alpha-cesium bifluoride; DFT (r2SCAN); magnetic moment per atom 0.00 μ_B/atom
titanium zinc boride (Ti3Zn2B5) (space group R-3m, rhombohedral); DFT-PBE; magnetic moment per atom 0.00 μ_B/atom
LuSF (space group R-3m); DFT-PBE; magnetic moment per atom 0.00 μ_B/atom
lanthanum cerium oxide (La2CeO5) (space group P21/m, monoclinic); DFT (r2SCAN); magnetic moment per atom 0.00 μ_B/atom
dinitrogen tetroxide (N2O4) (space group P21/c, monoclinic); r²SCAN+rVV10; magnetic moment per atom 0.00 μ_B/atom
calcium hydrogen difluoride (Ca(HF2)2) (space group Fddd, orthorhombic); DFT-PBE; magnetic moment per atom 0.00 μ_B/atom
manganese(III) oxide (Mn2O3) (space group Iba2, orthorhombic); r²SCAN+rVV10; magnetic moment per atom 0.00 μ_B/atom
B2As (space group C2/m, monoclinic); DFT (r2SCAN); magnetic moment per atom 0.00 μ_B/atom
LiY3Mg3Al2 intermetallic (space group P-62m, hexagonal); DFT-PBE; magnetic moment per atom 0.00 μ_B/atom
Ba4InNbO8 (space group Cmmm); DFT (r2SCAN); magnetic moment per atom 0.00 μ_B/atom
LaTh2O4N (space group R3m, rhombohedral); DFT (r2SCAN); magnetic moment per atom 0.00 μ_B/atom
KY2SbSe2 (space group P-3m1, trigonal); DFT (r2SCAN); magnetic moment per atom 0.00 μ_B/atom